Calculated properties

With DFT (PBEsol), we obtain for a neutral O vacancy (4-fold site) in β-Mn2V2O7 (C2/m) (33-atom cell, from the pure elements) (remark: doubtful: it includes the strain energy of another functional's geometry) a defect formation enthalpy ΔHf of 4.46 eV. Calculations on a neutral Te interstitial in WCrTe4 (P-6m2) (24-atom cell, from the pure elements) with PET-OMat-S (machine-learned potential) (remark: doubtful: it includes the strain energy of another functional's geometry) yield a defect formation enthalpy ΔHf of 2.14 eV. With DFT (PBE), we obtain for a neutral Zn-on-Ge antisite in Zn2SnGeO6 (R3) (40-atom cell, from the pure elements) a defect formation enthalpy ΔHf of 3.94 eV. With DFT (PBE), we obtain for neutral antisite germanium on the silicon sublattice (Ge_Si) (site 2 of 5) in GeSi5N8 (Pm) (supercell size: 28 atoms, reference: pure elements) a defect formation enthalpy ΔHf of 2.65 eV.